Simulation summary

Crystal	System	Theory	Maximum Ni–C bond distance in the adsorbate [Å]	Maximum C–C bond distance in the adsorbate [Å]
Ni(CH2CHCH2)2 on δ-Ni2Si(100) in the b < a < c setting, Ni-terminated, precovered with CH3 (6.7 nm⁻²)	slab cell with a surface area of 1.05 nm²	rev-vdW-DF2	2.02	1.42